Computed values

[DFT-PBEsol] CaO2 (C2/c), -4.5% biaxial strain in the (001) plane (remark: without LO-TO splitting): maximum zone-center phonon frequency (no LO-TO splitting) = 910 cm^-1
[MACE-MPA-0 (machine-learned potential)] SrPtO3 (Imma): enthalpy of formation = -1.59 eV/atom
[SevenNet-0 (machine-learned potential)] thortveitite-type Co2As2O7 (remark: without LO-TO splitting): maximum zone-center phonon frequency (no LO-TO splitting) = 827 cm^-1
[vdW-DF-C09] Na2NiZnO4 (P2/m), +2.4% uniaxial strain along [100], other dimensions held: theoretical band gap = 0.00 eV
[PET-OMat-S (machine-learned potential)] Hg5S2Te3 (R3m) (remark: without LO-TO splitting): maximum zone-center phonon frequency (no LO-TO splitting) = 235 cm^-1
[DFT (r2SCAN)] BeZn4S4Te (R3m): cell volume per atom = 20.2 Å³ per atom
[HISS+SOC] In2SnGeTe4 (P2/m): density of states within about 0.2 eV of the Fermi energy = 0.350 states/eV per atom
[DFT (r2SCAN)] AgSbSn (I4mm): theoretical density = 7.979 g/cm³, avg. NN distance rNN = 3.052 Å, unit-cell edge length a = 3.270 Å, unit-cell parameter c = 13.56 Å, mean distance between the antimony site and the 12 closest atoms = 3.317 Å
[DFT (r2SCAN)] Ta10NiPt (C2/m): enthalpy of formation = -0.13 eV/atom
[DFT-PBEsol] Cs3TeO4F (P-43m), +1.5% biaxial strain in the (111) plane (remark: without LO-TO splitting): maximum zone-center phonon frequency (no LO-TO splitting) = 763 cm^-1
[DFT-PBEsol] Sr2P (Pnnm) (remark: doubtful): λep = 0.556, electron mean free path at 300 K = 1.930 nm
[DFT-PBEsol] Pb2CdSnSe4 (R-3m) (remark: doubtful: the gap is so narrow that the bands may be crossed or inverted): theoretical minimum vertical band gap = 0.094 eV
[DFT-PBEsol] Sr2Ca2Mg2As3P (Cm): electron effective mass m* = 0.32 mₑ
[DFT (r2SCAN)] RaAlO6I (P312): theoretical minimum vertical band gap = 3.542 eV
[PET-OMat-S (machine-learned potential)] ErNbSi (P4/nmm) (remark: without LO-TO splitting): maximum zone-center phonon frequency (no LO-TO splitting) = 301 cm^-1
[DFT-PBEsol] K3RbGe2As4 (Cm): enthalpy of formation = -0.38 eV/atom
[DFT-PBEsol] Cd2La2Sb2N (I4/mmm): enthalpy of formation = -0.68 eV/atom
[PET-OMat-S (machine-learned potential)] K2NaLiZn2Te4 (C222): bulk modulus K = 18 GPa
[DFT-PBEsol] CsYIn2I4Br2 (P1), -1% uniaxial strain along [001] (remark: without LO-TO splitting): maximum zone-center phonon frequency (no LO-TO splitting) = 175 cm^-1
[vdW-DF3-opt1] Xe (P6_3/mmc), at 1.5 GPa: wavenumber of the lowest-lying optical phonon at the Brillouin zone centre (negative if imaginary) = 34.40 cm^-1
[evGW0@r2SCAN] NaPt2Se3 (R-3m): theoretical minimum vertical band gap = 1.575 eV
[DFT (r2SCAN)] Mg3Cu2In (P4/mmm), -1.5% biaxial strain in the (001) plane: cell volume per atom = 17.3 Å³ per atom
[DFT (r2SCAN)] layered LiMoO2 (R-3m), at 2 GPa: cell volume per atom = 8.8 Å³ per atom
[DFT (LDA)] RuPd3 (Pm-3m): enthalpy of formation = 0.20 eV/atom